First-principles data

## clean Si-Co-Si trilayer-terminated CoSi2(111), surface Si atom (bonded to 3 Co and 3 Si, and to C of the adsorbate; level with the adsorbate-free surface's top heavy atom; one of 2 alike) beside reacted InMe3 (split into CH3In (on Co and Si), CH3 (on Co and Si) and CH3 (on Si)), coverage = 0.91/nm2
r2SCAN+rVV10 results
remark: other products may be lower
minimum Si–Co bond length: 2.32 Å
maximum bond distance r_max(Si–Co): 2.35 Å
shortest Si–Si bond length: 2.57 Å
Si-Si bond length (max): 2.58 Å
distance from surface Si to the bonded C atom of the adsorbate: 1.90 Å